Computed values

compound & symmetry & functional & remark & result \\
\hline
BaPoO₃ & No. 161 & r2SCAN meta-GGA & - & bulk modulus 61 GPa \\
Li₂NiSc₂O₅ & No. 160 & r2SCAN meta-GGA & the magnetic order is undecided & largest atomic moment 1.60 μB; magnetisation 0.23 T; lead of parallel spins over the best other order 0.0 meV per magnetic atom \\
ordered Hg₀.₆Cd₀.₄Te & No. 154 & r2SCAN meta-GGA & - & formation energy -0.29 eV per atom \\
Ti₃BeO & No. 63 & r2SCAN meta-GGA & - & formation energy -1.29 eV per atom \\